crystal  symmetry  method  result
monoclinic LiCuZrSe₃  P2₁/m  r2SCAN  per-atom electron population of the occupied Cu(3d) states 9.7; normalized first moment of the occupied Cu 3d projected density of states about the VBM -2.59 eV; per-atom electron population of the occupied Zr(4d) states 2.7; per-atom electron population of the occupied Se(4p) states 4.7; normalized first moment of the occupied Se 4p projected density of states about the VBM -3.16 eV
monoclinic La₃Mg₂SbO₉  P2₁/c  r2SCAN  per-atom electron population of the occupied La(5d) states 1.2; normalized first moment of the occupied La 5d projected density of states about the VBM -2.33 eV; per-atom electron population of the occupied La(4f) states 0.2; normalized first moment of the occupied La 4f projected density of states about the VBM -1.46 eV; per-atom electron population of the occupied Sb(5s) states 0.7; normalized first moment of the occupied Sb 5s projected density of states about the VBM -7.84 eV